Calculated properties

Task: estimate the a collision-limit estimate on r2SCAN-D4//PBE0-D3(BJ) result for the gas-phase reaction BMe2Br → BMeBr + Me (remark: not checked against measurements).
Answer: upper-bound log10 k(p→∞) at 200 °C, with k in s⁻¹ -26.0, upper-bound log10 k(p→∞) at 300 °C, with k in s⁻¹ -18.2 and upper-bound log10 k(p→∞) at 400 °C, with k in s⁻¹ -12.7

Q: What does a collision-limit estimate on r2SCAN-D4//PBE0-D3(BJ) give for the gas-phase reaction Ti(NMe2)3(OSiH3) → Ti(NMe2)3 + OSiH3 (remark: not checked against measurements)?
A: The upper-bound log10 k(p→∞) at 200 °C, with k in s⁻¹ is -38.7, the upper-bound log10 k(p→∞) at 300 °C, with k in s⁻¹ is -28.6 and the upper-bound log10 k(p→∞) at 400 °C, with k in s⁻¹ is -21.6.

Task: estimate the a collision-limit estimate on ωB97M(2)//PBE0-D3(BJ) result for the gas-phase reaction [ZnCl(OEt)]2 → 2 ZnCl(OEt) (remark: not checked against measurements).
Answer: upper-bound log10 k(p→∞) at 200 °C, with k in s⁻¹ -1.6, upper-bound log10 k(p→∞) at 300 °C, with k in s⁻¹ 2.1 and upper-bound log10 k(p→∞) at 400 °C, with k in s⁻¹ 4.7

Task: estimate the a collision-limit estimate on PBE0-D3(BJ) result for the gas-phase reaction As(SiMe3)3 → As(SiMe3)2 + SiMe3 (remark: not checked against measurements).
Answer: upper-bound log10 k(p→∞) at 200 °C, with k in s⁻¹ -12.2, upper-bound log10 k(p→∞) at 300 °C, with k in s⁻¹ -6.5 and upper-bound log10 k(p→∞) at 400 °C, with k in s⁻¹ -2.5

Q: What does a collision-limit estimate on PBE0-D3(BJ) give for the gas-phase reaction [ScH3]2 → 2 ScH3 (remark: not checked against measurements)?
A: The upper-bound log10 k(p→∞) at 200 °C, with k in s⁻¹ is -10.6, the upper-bound log10 k(p→∞) at 300 °C, with k in s⁻¹ is -5.5 and the upper-bound log10 k(p→∞) at 400 °C, with k in s⁻¹ is -1.8.

Q: What does a collision-limit estimate on r2SCAN-D4//PBE0-D3(BJ) give for the gas-phase reaction NbCl5(OMe2) → NbCl5 + Me2O (remark: not checked against measurements)?
A: The upper-bound log10 k(p→∞) at 200 °C, with k in s⁻¹ is 10.4, the upper-bound log10 k(p→∞) at 300 °C, with k in s⁻¹ is 11.7 and the upper-bound log10 k(p→∞) at 400 °C, with k in s⁻¹ is 12.5.

Task: estimate the a collision-limit estimate on ωB97M-V//PBE0-D3(BJ) result for the gas-phase reaction Pd(PF3)4 → Pd(PF3)3 + PF3 (remark: not checked against measurements).
Answer: upper-bound log10 k(p→∞) at 200 °C, with k in s⁻¹ 12.4

Q: What does a collision-limit estimate on r2SCAN-D4//PBE0-D3(BJ) give for the gas-phase reaction Ga(thd) → Ga + thd (thd: 2,2,6,6-tetramethyl-3,5-heptanedionato) (remark: not checked against measurements)?
A: The upper-bound log10 k(p→∞) at 200 °C, with k in s⁻¹ is -29.0, the upper-bound log10 k(p→∞) at 300 °C, with k in s⁻¹ is -20.8 and the upper-bound log10 k(p→∞) at 400 °C, with k in s⁻¹ is -15.0.

Task: estimate the a collision-limit estimate on r2SCAN-D4//PBE0-D3(BJ) result for the gas-phase reaction Li(NH2) → Li + NH2 (remark: not checked against measurements).
Answer: upper-bound log10 k(p→∞) at 200 °C, with k in s⁻¹ -15.2, upper-bound log10 k(p→∞) at 300 °C, with k in s⁻¹ -9.8 and upper-bound log10 k(p→∞) at 400 °C, with k in s⁻¹ -6.0

Task: estimate the a collision-limit estimate on PBE0-D3(BJ) result for the gas-phase reaction GaCl(NMe2)2 → Ga(NMe2)2 + Cl (remark: not checked against measurements).
Answer: upper-bound log10 k(p→∞) at 200 °C, with k in s⁻¹ -31.1, upper-bound log10 k(p→∞) at 300 °C, with k in s⁻¹ -22.7 and upper-bound log10 k(p→∞) at 400 °C, with k in s⁻¹ -16.8

Q: What does a collision-limit estimate on ωB97M-V//PBE0-D3(BJ) give for the gas-phase reaction SnMe3F → SnMe3 + F (remark: not checked against measurements)?
A: The upper-bound log10 k(p→∞) at 200 °C, with k in s⁻¹ is -40.2, the upper-bound log10 k(p→∞) at 300 °C, with k in s⁻¹ is -30.2 and the upper-bound log10 k(p→∞) at 400 °C, with k in s⁻¹ is -23.1.

Task: estimate the a collision-limit estimate on PBE0-D3(BJ) result for the gas-phase reaction Zr(SiCl3)(NMe2)3 → Zr(NMe2)3 + SiCl3 (remark: not checked against measurements).
Answer: upper-bound log10 k(p→∞) at 200 °C, with k in s⁻¹ -15.1, upper-bound log10 k(p→∞) at 300 °C, with k in s⁻¹ -9.0 and upper-bound log10 k(p→∞) at 400 °C, with k in s⁻¹ -4.7

Task: estimate the a collision-limit estimate on ωB97M(2)//PBE0-D3(BJ) result for the gas-phase reaction Ni(CO)3 → Ni(CO)2 + CO (remark: not checked against measurements).
Answer: upper-bound log10 k(p→∞) at 200 °C, with k in s⁻¹ -0.4, upper-bound log10 k(p→∞) at 300 °C, with k in s⁻¹ 2.8 and upper-bound log10 k(p→∞) at 400 °C, with k in s⁻¹ 5.0

Task: estimate the a collision-limit estimate on ωB97M-V//PBE0-D3(BJ) result for the gas-phase reaction VCl3(OH) → VCl3 + OH (remark: not checked against measurements; unsure, as CCSD(T) disagrees).
Answer: upper-bound log10 k(p→∞) at 200 °C, with k in s⁻¹ -19.1, upper-bound log10 k(p→∞) at 300 °C, with k in s⁻¹ -12.7 and upper-bound log10 k(p→∞) at 400 °C, with k in s⁻¹ -8.3

Q: What does a collision-limit estimate on PBE0-D3(BJ) give for the gas-phase reaction Ru(tBu-amd)2(CO)2 → Ru(tBu-amd)(CO)2 + tBu-amd (tBu-amd: N,N'-di-tert-butylacetamidinato) (remark: not checked against measurements)?
A: The upper-bound log10 k(p→∞) at 200 °C, with k in s⁻¹ is -9.3, the upper-bound log10 k(p→∞) at 300 °C, with k in s⁻¹ is -3.5 and the upper-bound log10 k(p→∞) at 400 °C, with k in s⁻¹ is 0.5.

Q: What does a collision-limit estimate on PBE0-D3(BJ) give for the gas-phase reaction MgCl(hmds) → MgCl + hmds (hmds: bis(trimethylsilyl)amido) (remark: not checked against measurements)?
A: The upper-bound log10 k(p→∞) at 200 °C, with k in s⁻¹ is -23.2, the upper-bound log10 k(p→∞) at 300 °C, with k in s⁻¹ is -15.9 and the upper-bound log10 k(p→∞) at 400 °C, with k in s⁻¹ is -10.8.

Q: What does a collision-limit estimate on ωB97M(2)//PBE0-D3(BJ) give for the gas-phase reaction GaF3(NH2Me) → GaF3 + MeNH2 (remark: not checked against measurements)?
A: The upper-bound log10 k(p→∞) at 200 °C, with k in s⁻¹ is -0.9, the upper-bound log10 k(p→∞) at 300 °C, with k in s⁻¹ is 2.4 and the upper-bound log10 k(p→∞) at 400 °C, with k in s⁻¹ is 4.6.

Task: estimate the a collision-limit estimate on PBE0-D3(BJ) result for the gas-phase reaction Hf(OMe)4(py) → Hf(OMe)4 + pyridine (py: pyridine) (remark: not checked against measurements).
Answer: upper-bound log10 k(p→∞) at 200 °C, with k in s⁻¹ 11.6 and upper-bound log10 k(p→∞) at 300 °C, with k in s⁻¹ 12.7

Q: What does a collision-limit estimate on CCSD(T)//PBE0-D3(BJ) give for the gas-phase reaction YCl2(NHMe) → YCl2 + NHMe (remark: not checked against measurements)?
A: The upper-bound log10 k(p→∞) at 200 °C, with k in s⁻¹ is -24.8, the upper-bound log10 k(p→∞) at 300 °C, with k in s⁻¹ is -17.2 and the upper-bound log10 k(p→∞) at 400 °C, with k in s⁻¹ is -11.9.

Q: What does a collision-limit estimate on ωB97M(2)//PBE0-D3(BJ) give for the gas-phase reaction CoI2 → CoI + I (remark: not checked against measurements; spin-orbit coupling is treated only roughly)?
A: The upper-bound log10 k(p→∞) at 200 °C, with k in s⁻¹ is -14.2, the upper-bound log10 k(p→∞) at 300 °C, with k in s⁻¹ is -8.9 and the upper-bound log10 k(p→∞) at 400 °C, with k in s⁻¹ is -5.2.

Task: estimate the a collision-limit estimate on r2SCAN-D4//PBE0-D3(BJ) result for the gas-phase reaction Cr(C6H6)(CO)3 → Cr(C6H6)(CO)2 + CO (remark: not checked against measurements; a ground state's spin is unsure).
Answer: upper-bound log10 k(p→∞) at 200 °C, with k in s⁻¹ -5.4, upper-bound log10 k(p→∞) at 300 °C, with k in s⁻¹ -1.1 and upper-bound log10 k(p→∞) at 400 °C, with k in s⁻¹ 1.9

Q: What does a collision-limit estimate on r2SCAN-D4//PBE0-D3(BJ) give for the gas-phase reaction SiCl3(NH2) → SiCl2(NH2) + Cl (remark: not checked against measurements)?
A: The upper-bound log10 k(p→∞) at 200 °C, with k in s⁻¹ is -32.4, the upper-bound log10 k(p→∞) at 300 °C, with k in s⁻¹ is -23.8 and the upper-bound log10 k(p→∞) at 400 °C, with k in s⁻¹ is -17.7.

Task: estimate the a collision-limit estimate on CCSD(T)//PBE0-D3(BJ) result for the gas-phase reaction IrCp(CO)(NMe3) → IrCp(NMe3) + CO (remark: not checked against measurements; a species has a lower, rearranged form).
Answer: upper-bound log10 k(p→∞) at 200 °C, with k in s⁻¹ -11.5, upper-bound log10 k(p→∞) at 300 °C, with k in s⁻¹ -6.2 and upper-bound log10 k(p→∞) at 400 °C, with k in s⁻¹ -2.5

Task: estimate the a collision-limit estimate on ωB97M-V//PBE0-D3(BJ) result for the gas-phase reaction Sn(NMe2)3(OH) → Sn(NMe2)2(OH) + NMe2 (remark: not checked against measurements).
Answer: upper-bound log10 k(p→∞) at 200 °C, with k in s⁻¹ -6.2, upper-bound log10 k(p→∞) at 300 °C, with k in s⁻¹ -1.6 and upper-bound log10 k(p→∞) at 400 °C, with k in s⁻¹ 1.6

Task: estimate the a collision-limit estimate on ωB97M-V//PBE0-D3(BJ) result for the gas-phase reaction Si(OSiMe3)4 → Si(OSiMe3)3 + OSiMe3 (remark: not checked against measurements).
Answer: upper-bound log10 k(p→∞) at 200 °C, with k in s⁻¹ -47.7, upper-bound log10 k(p→∞) at 300 °C, with k in s⁻¹ -35.8 and upper-bound log10 k(p→∞) at 400 °C, with k in s⁻¹ -27.5

Task: estimate the a collision-limit estimate on ωB97M(2)//PBE0-D3(BJ) result for the gas-phase reaction SeH(iBu) → SeH + iBu (remark: not checked against measurements).
Answer: upper-bound log10 k(p→∞) at 200 °C, with k in s⁻¹ -11.8, upper-bound log10 k(p→∞) at 300 °C, with k in s⁻¹ -6.6 and upper-bound log10 k(p→∞) at 400 °C, with k in s⁻¹ -2.9

Task: estimate the a collision-limit estimate on CCSD(T)//PBE0-D3(BJ) result for the gas-phase reaction RhCp(CO)(SMe2) → RhCp(CO) + Me2S (remark: not checked against measurements; a ground state's spin is unsure).
Answer: upper-bound log10 k(p→∞) at 200 °C, with k in s⁻¹ -0.6, upper-bound log10 k(p→∞) at 300 °C, with k in s⁻¹ 2.8 and upper-bound log10 k(p→∞) at 400 °C, with k in s⁻¹ 5.3

Task: estimate the a collision-limit estimate on PBE0-D3(BJ) result for the gas-phase reaction PdBr2 → PdBr + Br (remark: not checked against measurements; a ground state's spin is unsure).
Answer: upper-bound log10 k(p→∞) at 200 °C, with k in s⁻¹ -4.3, upper-bound log10 k(p→∞) at 300 °C, with k in s⁻¹ -0.8 and upper-bound log10 k(p→∞) at 400 °C, with k in s⁻¹ 1.7

Task: estimate the a collision-limit estimate on r2SCAN-D4//PBE0-D3(BJ) result for the gas-phase reaction PMe2(SH) → PMe2 + SH (remark: not checked against measurements).
Answer: upper-bound log10 k(p→∞) at 200 °C, with k in s⁻¹ -13.2, upper-bound log10 k(p→∞) at 300 °C, with k in s⁻¹ -7.8 and upper-bound log10 k(p→∞) at 400 °C, with k in s⁻¹ -4.0

Q: What does a collision-limit estimate on ωB97M-V//PBE0-D3(BJ) give for the gas-phase reaction [AlMe2(OAc)]2 → 2 AlMe2(OAc) (remark: not checked against measurements)?
A: The upper-bound log10 k(p→∞) at 200 °C, with k in s⁻¹ is 5.8, the upper-bound log10 k(p→∞) at 300 °C, with k in s⁻¹ is 8.1 and the upper-bound log10 k(p→∞) at 400 °C, with k in s⁻¹ is 9.7.

Task: estimate the a collision-limit estimate on ωB97M(2)//PBE0-D3(BJ) result for the gas-phase reaction Ta(NMe2) → Ta + NMe2 (remark: not checked against measurements; spin-orbit coupling is treated only roughly).
Answer: upper-bound log10 k(p→∞) at 200 °C, with k in s⁻¹ -18.0, upper-bound log10 k(p→∞) at 300 °C, with k in s⁻¹ -12.1 and upper-bound log10 k(p→∞) at 400 °C, with k in s⁻¹ -7.9

Task: estimate the a collision-limit estimate on PBE0-D3(BJ) result for the gas-phase reaction GeCl3(OEt) → GeCl2(OEt) + Cl (remark: not checked against measurements).
Answer: upper-bound log10 k(p→∞) at 200 °C, with k in s⁻¹ -23.5, upper-bound log10 k(p→∞) at 300 °C, with k in s⁻¹ -16.4 and upper-bound log10 k(p→∞) at 400 °C, with k in s⁻¹ -11.4